| compound | space group | method | result |
|---|---|---|---|
| CsRbTe | P4/nmm, No. 129 | DFT-PBE | E_f -1.00 eV/atom |
| brannerite-type CdV2O6 | C2/m, No. 12 | r2SCAN+rVV10 | bulk modulus B0 108 GPa |
| Rb2IrO3 | P21/m, No. 11 | DFT-r2SCAN | spin polarisation of the current along its most favourable direction 0.0 %; maximal altermagnetic spin-splitting energy 0.00 eV; avg. altermagnetic splitting ΔE_avg 0.000 eV |
| Ba2CuPdO4 | P21/m, No. 11 | DFT-r2SCAN | cell volume per atom 16.9 Å3/atom |